Q: What does rev-vdW-DF2 give for the band of the bend of CH bonded to two C and Hf (mixed with the C-C stretch of CH bonded to two C and Hf; the highest in wavenumber of 6 such; 4 modes per cell) at the reacting site before the step O-Hf(C5H5)2Cl* + H2O → O-Hf(C5H5)2(OH)* + HCl (earlier: HfCp2Cl2 binds at O-H and loses Cl as HCl) on α-cristobalite SiO2(101) with 4.9 single silanols per nm² (1.6 nm² cell) (remark: not checked against measurements)?
A: The infrared band strength per cell for out-of-plane polarisation is 3.1 km/mol.